Computed values

MnNi7 in Fm-3m / r²SCAN / r.m.s. velocity on the Fermi surface 4.20 10⁵ m/s / a-axis plasma frequency 6.35 eV / ħω_p,b 6.35 eV / intraband plasma frequency for c-axis polarisation 6.35 eV
Zr3Al in Pm-3m / r²SCAN / r.m.s. velocity on the Fermi surface 4.05 10⁵ m/s / a-axis plasma frequency 3.69 eV / ħω_p,b 3.69 eV / intraband plasma frequency for c-axis polarisation 3.69 eV
MnCo5Al6 in P4/mmm / r²SCAN / r.m.s. velocity on the Fermi surface 4.63 10⁵ m/s / a-axis plasma frequency 4.28 eV / ħω_p,b 4.28 eV / intraband plasma frequency for c-axis polarisation 2.51 eV
Fe2Co3Ga in P-3m1 / r²SCAN / r.m.s. velocity on the Fermi surface 8.06 10⁵ m/s / a-axis plasma frequency 5.68 eV / ħω_p,b 5.68 eV / intraband plasma frequency for c-axis polarisation 4.52 eV
Ti5Rh6Cu in Immm / r²SCAN / r.m.s. velocity on the Fermi surface 2.94 10⁵ m/s / a-axis plasma frequency 2.11 eV / ħω_p,b 5.05 eV / intraband plasma frequency for c-axis polarisation 1.99 eV
Mn3Al9Si in P6_3/mmc / r²SCAN / r.m.s. velocity on the Fermi surface 4.26 10⁵ m/s / a-axis plasma frequency 3.57 eV / ħω_p,b 3.57 eV / intraband plasma frequency for c-axis polarisation 3.44 eV
CeCu3Al2 in Cmmm / r²SCAN / r.m.s. velocity on the Fermi surface 3.68 10⁵ m/s / a-axis plasma frequency 3.76 eV / ħω_p,b 3.47 eV / intraband plasma frequency for c-axis polarisation 3.82 eV
PaFeAl in P-62m / r²SCAN / r.m.s. velocity on the Fermi surface 2.20 10⁵ m/s / a-axis plasma frequency 2.21 eV / ħω_p,b 2.21 eV / intraband plasma frequency for c-axis polarisation 3.14 eV
HfGa2-type TiAl2 / r²SCAN / r.m.s. velocity on the Fermi surface 4.65 10⁵ m/s / a-axis plasma frequency 3.66 eV / ħω_p,b 3.66 eV / intraband plasma frequency for c-axis polarisation 2.70 eV
HfCuGe in Pnma / r²SCAN / r.m.s. velocity on the Fermi surface 4.05 10⁵ m/s / a-axis plasma frequency 3.87 eV / ħω_p,b 2.99 eV / intraband plasma frequency for c-axis polarisation 2.91 eV
cubic Laves phase DyAl2 / r²SCAN / r.m.s. velocity on the Fermi surface 3.76 10⁵ m/s / a-axis plasma frequency 3.64 eV / ħω_p,b 3.64 eV / intraband plasma frequency for c-axis polarisation 3.64 eV
FeIr4 in I4/m / r²SCAN / r.m.s. velocity on the Fermi surface 3.15 10⁵ m/s / a-axis plasma frequency 3.59 eV / ħω_p,b 3.59 eV / intraband plasma frequency for c-axis polarisation 3.85 eV
G-phase Sc6Co16Si7 / r²SCAN / r.m.s. velocity on the Fermi surface 1.18 10⁵ m/s / a-axis plasma frequency 1.44 eV / ħω_p,b 1.44 eV / intraband plasma frequency for c-axis polarisation 1.44 eV
PrCoAl4 in Pmma / r²SCAN / r.m.s. velocity on the Fermi surface 3.31 10⁵ m/s / a-axis plasma frequency 1.98 eV / ħω_p,b 1.75 eV / intraband plasma frequency for c-axis polarisation 2.06 eV
Hf2CuAl3 in R-3m / r²SCAN / r.m.s. velocity on the Fermi surface 4.01 10⁵ m/s / a-axis plasma frequency 3.70 eV / ħω_p,b 3.70 eV / intraband plasma frequency for c-axis polarisation 3.85 eV
SrCu5Al7 in Imm2 / r²SCAN / r.m.s. velocity on the Fermi surface 7.94 10⁵ m/s / a-axis plasma frequency 5.66 eV / ħω_p,b 4.77 eV / intraband plasma frequency for c-axis polarisation 4.67 eV
Fe2Co3 in I4/mmm / r²SCAN / r.m.s. velocity on the Fermi surface 6.83 10⁵ m/s / a-axis plasma frequency 6.85 eV / ħω_p,b 6.85 eV / intraband plasma frequency for c-axis polarisation 6.70 eV
MnCo6Al5 in P-3m1 / r²SCAN / r.m.s. velocity on the Fermi surface 2.83 10⁵ m/s / a-axis plasma frequency 3.32 eV / ħω_p,b 3.32 eV / intraband plasma frequency for c-axis polarisation 0.67 eV
Fe3Ni8 in C2/m / r²SCAN / r.m.s. velocity on the Fermi surface 4.09 10⁵ m/s / a-axis plasma frequency 5.86 eV / ħω_p,b 5.68 eV / intraband plasma frequency for c-axis polarisation 5.73 eV
CoGaAl in Pnma / r²SCAN / r.m.s. velocity on the Fermi surface 4.11 10⁵ m/s / a-axis plasma frequency 3.06 eV / ħω_p,b 4.69 eV / intraband plasma frequency for c-axis polarisation 2.85 eV
Ir4Zn3Si in Im-3m / r²SCAN / r.m.s. velocity on the Fermi surface 8.87 10⁵ m/s / a-axis plasma frequency 6.02 eV / ħω_p,b 6.02 eV / intraband plasma frequency for c-axis polarisation 6.02 eV
Zr5Al3 in I4/mcm / r²SCAN / r.m.s. velocity on the Fermi surface 2.50 10⁵ m/s / a-axis plasma frequency 1.73 eV / ħω_p,b 1.73 eV / intraband plasma frequency for c-axis polarisation 3.05 eV
Sc2NiAg in P4/mmm / r²SCAN / r.m.s. velocity on the Fermi surface 5.27 10⁵ m/s / a-axis plasma frequency 5.46 eV / ħω_p,b 5.46 eV / intraband plasma frequency for c-axis polarisation 5.39 eV
L12 GdAl3 / r²SCAN / r.m.s. velocity on the Fermi surface 8.32 10⁵ m/s / a-axis plasma frequency 4.96 eV / ħω_p,b 4.96 eV / intraband plasma frequency for c-axis polarisation 4.96 eV